Computed values

r²SCAN gives the Hf4NiGa (001) surface (P4/mcc, #124) an E_vac − EF of 4.2 eV.
r²SCAN gives Ti2Sn3O10 (Cmm2, #35) a G-modulus of 104.9 GPa and an elastic modulus (E) of 271 GPa.
r²SCAN gives RuP3 (P-1, #2) a D_calc of 5.26 g/cm^3, a ΔE vs. competing phases of -16 meV per atom and an atomisation energy per atom of 4.72 eV/atom.
r²SCAN predicts that the Hf2Ni (321) surface (I4/mcm, #140) (non-spin-polarized) has a surface energy γ of 2.2 J m-2.